Calculated properties

## HfZrTiN3 (space group C2), C at the N position (CN) (site 2 of 3), on 1 of 15 sublattice sites
DFT (LDA) results
density of electronic states g(E) within roughly 0.4 eV on either side of the Fermi level: 0.379 states/eV per atom

## SnSi6C7 (space group R3m)
GFN1-xTB (tight binding) results
stiffness matrix element C13: 83.18 GPa
stiffness matrix element C33: 427.4 GPa
stiffness matrix element C44: 99.93 GPa

## CaH2O2 (space group P-3m1)
r2SCAN+D3(BJ) results
calculated energy gap: 5.0 eV

## Ta2O5 (space group Cmmm), F at the O position (FO) (site 2 of 3), 5% F-doped
DFT-PBE results
calculated largest spacing between adjacent energy levels near the Fermi level: 2.304 eV
calculated ε(lowest unoccupied) − ε(highest occupied): 0.000 eV
expt.: undoped Ta2O5 (phase not stated): band gap = 4.0 eV (approximate)

## ZnSiO3 (space group Imm2)
HSEsol results
calculated largest spacing between adjacent energy levels near the Fermi level: 4.371 eV
calculated ε(lowest unoccupied) − ε(highest occupied): 4.371 eV

## SnGeCSi5 (space group P1)
DFT-r2SCAN results
cell parameter a: 3.753 Å
unit-cell edge length b: 6.564 Å
lattice parameter c: 6.568 Å

## Ag (space group Fm-3m), (001) surface, 10.3 Å film
DFT-PBEsol results
average nearest-neighbor distance ⟨dNN⟩: 2.844 Å
distance between the top and bottom atomic planes of the slab: 8.033 Å
shortest nearest-neighbor distance: 2.838 Å

## alpha-quartz BeF2 (space group P3121), (0001) surface, 5.2 Å film
HSE06@PBE results
calculated energy gap: 9.5 eV

## PdAuPb4 (space group I422)
PET-OMAD-S (machine-learned potential) results
elastic Debye temperature θD: 126.2 K

## Cu2WS2Se2 (space group Fmm2), two-dimensional structure, 2-layer
PBE+D3(BJ) results
remark: doubtful
electron affinity (EA): 4.4 eV

## SnSi2Ge3 (space group P3m1)
PET-OMat-S (machine-learned potential) results
VRH shear modulus G: 38.62 GPa
VRH Young's modulus: 95.06 GPa
stiffness matrix element C11: 113.0 GPa
stiffness matrix element C12: 31.43 GPa
stiffness matrix element C13: 27.95 GPa
stiffness matrix element C33: 129.1 GPa

## MoN (space group P63/mmc), As at the N position (AsN), on 1 of 16 sublattice sites
DFT-r2SCAN results
density of electronic states g(E) within roughly 0.4 eV on either side of the Fermi level: 0.432 states/eV per atom

## Ru3Co2NiAl6 (space group P-3m1)
DFT-PBEsol results
volume per atom: 12 Å³/atom

## ThGa2 (space group P6/mmm), Y at the Th position (YTh), on 1 of 8 sublattice sites
r2SCAN+SOC results
remark: doubtful: it includes the strain energy of another functional's geometry
energy of substitution: -0.1 eV

## cassiterite (SnO2), (001) facet, 8.1 Å thick layer
DFT-r2SCAN results
remark: doubtful: it includes the strain energy of another functional's geometry
surface energy σ: 2.3 J/m2

## InAlSe2, sheet
PBE+rVV10L results
remark: doubtful
electron affinity (EA): 3.9 eV